DFT results

amorphous InGaZnO4 (cooled at 270 K/ps), H atom (neighbours Ga at 1.62 Å (which has 3 O), In at 2.14 Å (4 O); nearest O at 2.78 and 2.81 Å) at an O vacancy holding one H (charge 0; as H on metal; the missing O was bonded to 2 In and 1 Ga; nearest metals Ga at 1.7 Å, In at 2.3 Å, In at 3.3 Å, Ga at 3.5 Å and Zn at 3.7 Å) by HSE06 on r2SCAN geometries (remark: a learned potential made the glass; this form is never the stable one in HSE06) => s contribution to the local spin moment in the PAW sphere 0.003 electrons